Computed values

| compound | case | functional | reacting Ga-N distance at the transition state [Å] | reacting C-Ti distance at the transition state [Å] | reacting Ga-C distance at the transition state [Å] |
|---|---|---|---|---|---|
| bare TiN(100) | reaction [C6H6N]* + GaMe3 → Me* + [C6H6N]GaMe2 (GaMe3 = trimethylgallium) at a full inhibitor layer of aniline (bound by aniline → C6H6N* + ½ H2; 4.5 per nm²), less one molecule per cell,, 1.78 nm² cell | r2SCAN+rVV10 | 2.01 | 2.20 | 2.41 |